Task: estimate the r2SCAN+rVV10 result for LiMgMnIn$_{13}$GaAs$_{16}$ (space group P1, triclinic).
Answer: shear modulus of elasticity 25 GPa and tensile modulus 66 GPa

Q: What does DFT (r2SCAN) give for Cs$_2$ZrTe$_3$O$_{12}$ (space group R$\bar{3}$m, rhombohedral)?
A: The shear modulus of elasticity is 85 GPa and the tensile modulus is 207 GPa.

Q: What does DFT (r2SCAN) give for TiCoRuGa intermetallic (space group F$\bar{4}$3m, cubic)?
A: The shear modulus of elasticity is 119 GPa and the tensile modulus is 303 GPa.

Q: What does DFT (r2SCAN) give for MgGa$_2$GeN$_4$ (space group I$\bar{4}$2m, tetragonal)?
A: The shear modulus of elasticity is 101 GPa and the tensile modulus is 254 GPa.

Task: estimate the r2SCAN+rVV10 result for Cr3O5 (space group Cmcm).
Answer: shear modulus of elasticity 97 GPa and tensile modulus 252 GPa

Task: estimate the r2SCAN+rVV10 result for In$_{27}$Bi$_{25}$O (indium bismuth oxide) (space group P1, triclinic).
Answer: shear modulus of elasticity 14 GPa and tensile modulus 37 GPa

Task: estimate the DFT (r2SCAN) result for LaHfO$_3$F (space group Pc, monoclinic).
Answer: shear modulus of elasticity 61 GPa and tensile modulus 157 GPa

Task: estimate the DFT (r2SCAN) result for Ni$_8$RhGa intermetallic (space group Cmmm, orthorhombic).
Answer: shear modulus of elasticity 94 GPa and tensile modulus 247 GPa

Task: estimate the DFT (r2SCAN) result for potassium bismuth sulfide (KBiS$_2$) (space group C2/m, monoclinic).
Answer: shear modulus of elasticity 20 GPa and tensile modulus 53 GPa

Task: estimate the DFT (r2SCAN) result for Zr$_2$O$_3$Se (space group P2$_1$, monoclinic).
Answer: shear modulus of elasticity 46 GPa and tensile modulus 123 GPa

Q: What does DFT (r2SCAN) give for La$_6$NiCu$_2$Ge$_3$ (lanthanum nickel copper germanide) (space group P2$_1$/m, monoclinic)?
A: The shear modulus of elasticity is 22 GPa and the tensile modulus is 58 GPa.

Task: estimate the DFT (r2SCAN) result for BaCa(O2)2 (space group P21/c).
Answer: shear modulus of elasticity 30 GPa and tensile modulus 81 GPa

Task: estimate the DFT (r2SCAN) result for MgHfTaN$_3$ (magnesium hafnium tantalum nitride) (space group R3m, rhombohedral).
Answer: shear modulus of elasticity 160 GPa and tensile modulus 388 GPa

Task: estimate the DFT (r2SCAN) result for WRu$_3$ intermetallic (space group P$\bar{6}$m2, hexagonal).
Answer: shear modulus of elasticity 145 GPa and tensile modulus 379 GPa

Q: What does r2SCAN+U+rVV10 give for RbNi$_2$GeO$_3$(AsO$_4$) (space group R$\bar{3}$, rhombohedral)?
A: The shear modulus of elasticity is 39 GPa and the tensile modulus is 103 GPa.

Task: estimate the DFT (r2SCAN) result for K$_2$Zn$_2$ThSe$_3$S$_2$ (space group Cmcm, orthorhombic).
Answer: shear modulus of elasticity 11 GPa and tensile modulus 29 GPa

Q: What does DFT (r2SCAN) give for TiV$_2$O$_7$ (titanium vanadium oxide) (space group Pa$\bar{3}$, cubic)?
A: The shear modulus of elasticity is 39 GPa and the tensile modulus is 97 GPa.

Task: estimate the DFT (r2SCAN) result for Nb$_4$Ni$_{14}$TlSb$_2$ (niobium nickel thallium antimonide) (space group I4/mmm, tetragonal).
Answer: shear modulus of elasticity 42 GPa and tensile modulus 110 GPa

Q: What does DFT (r2SCAN) give for Cs$_2$Hf$_4$Sb$_4$ON (space group P4/mmm, tetragonal)?
A: The shear modulus of elasticity is 30 GPa and the tensile modulus is 73 GPa.

Task: estimate the r2SCAN+rVV10 result for Cd2Hf3S8 (space group P4332).
Answer: shear modulus of elasticity 18 GPa and tensile modulus 48 GPa

Q: What does r2SCAN+rVV10 give for Zn$_2$Be$_8$PoTe$_9$ (space group P1, triclinic)?
A: The shear modulus of elasticity is 38 GPa and the tensile modulus is 93 GPa.

Q: What does DFT (r2SCAN) give for Pd2Cu8AgAu13 (space group Cmmm)?
A: The shear modulus of elasticity is 36 GPa and the tensile modulus is 100 GPa.

Task: estimate the DFT (r2SCAN) result for TlInO2 (space group R-3m).
Answer: shear modulus of elasticity 41 GPa and tensile modulus 109 GPa

Task: estimate the r2SCAN+rVV10 result for CuIn$_2$Al$_2$F$_{15}$ (copper indium aluminum fluoride) (space group P2$_1$/c, monoclinic).
Answer: shear modulus of elasticity 41 GPa and tensile modulus 93 GPa